Simulation summary

crystal  space group  case  method  remark  result
TaN  P-62m  Si migration by the vacancy mechanism, on Ta's site, paired with a vacancy of Ta  DFT (r2SCAN)  -  Bader atomic charge of silicon in the transition-state configuration 1.73 e; transition-state silicon magnetic moment 0 μB; defect relaxation volume in the saddle-point configuration -7.9 Å³; shortest Si-N interatomic distance at the saddle point 1.91 Å
TiSi2(001) (Strukturbericht C54, clean surface)  -  surface Si atom (bonded to 4 Ti and Si, and to Ti of the adsorbate; level with the adsorbate-free surface's top heavy atom; one of 2 alike) beside intact adsorbed Ti(OiPr)4, adsorbate coverage of 0.64 per nm²  r2SCAN on r2SCAN+rVV10 geometries  the thin slab distorts; the surface is metastable, as it has a lower form  atoms-in-molecules (AIM) charge on Si in the ground state -0.70 e; atoms-in-molecules (AIM) charge on Si with the core vacancy present and its charge counted -1.13 e
dried amorphous SiO2, with strained, exposed Si and 1.4 free OH per nm²  -  Si atom (bonded to 3 O and C) of intact adsorbed (3-aminopropyl)triethoxysilane, coverage 0.69 per nm²  r2SCAN on r2SCAN+rVV10 geometries  one small patch, and a learned potential made the glass; the surface is metastable, as it has a lower form  atoms-in-molecules (AIM) charge on Si in the ground state 3.09 e; atoms-in-molecules (AIM) charge on Si with the core vacancy present and its charge counted 2.94 e; gain in QTAIM electron population of the adsorbate due to the core hole (exaggerates the charge transfer) 0.07
bare (111) face of Cu2O  -  Si atom (in H8NSi3; bonded to 3 H and N, and to Cu of the surface) of reacted trisilylamine (split into H8NSi3 (on Cu and O) and H (on Cu)), adsorbate coverage of 0.81 per nm²  r2SCAN on r2SCAN+rVV10 geometries  another termination may be more stable; the surface is metastable, as it has a lower form; other products may be lower  atoms-in-molecules (AIM) charge on Si in the ground state 2.72 e; atoms-in-molecules (AIM) charge on Si with the core vacancy present and its charge counted 1.93 e; gain in QTAIM electron population of the adsorbate due to the core hole (exaggerates the charge transfer) 0.35
Si(111), with one H on each top Si atom  -  surface Si atom (bonded to 2 Si, and to O and Cl of the adsorbate; 0.6 Å above the adsorbate-free surface's top heavy atom) beside reacted SOCl2 (split into ClOS (on Si) and Cl (on Si)), coverage 0.87 per nm²  r2SCAN on r2SCAN+rVV10 geometries  other products may be lower  atoms-in-molecules (AIM) charge on Si in the ground state 1.27 e; atoms-in-molecules (AIM) charge on Si with the core vacancy present and its charge counted 0.58 e
bare β-Si3N4 (0001) surface  -  surface Si atom (bonded to 3 N, and to F of the adsorbate; 1.7 Å below the adsorbate-free surface's top heavy atom) beside reacted CF4 (split into CF2 (on N) and 2 × F (on Si)), adsorbate coverage of 0.67 per nm²  r2SCAN on r2SCAN+rVV10 geometries  the surface is metastable, as it has a lower form; other products may be lower  atoms-in-molecules (AIM) charge on Si in the ground state 3.13 e; atoms-in-molecules (AIM) charge on Si with the core vacancy present and its charge counted 3.18 e
buckled-dimer Si0.5Ge0.5(100)p(2×2) surface without adsorbates  -  surface Si atom (bonded to Si and 2 Ge, and to Cl of the adsorbate; 0.7 Å below the adsorbate-free surface's top heavy atom) beside intact adsorbed SiMe3Cl, adsorbate coverage of 0.82 per nm²  r2SCAN on r2SCAN+rVV10 geometries  one random arrangement of the alloy; at best metastable, as a reacted form is lower  atoms-in-molecules (AIM) charge on Si in the ground state 0.20 e; atoms-in-molecules (AIM) charge on Si with the core vacancy present and its charge counted -0.47 e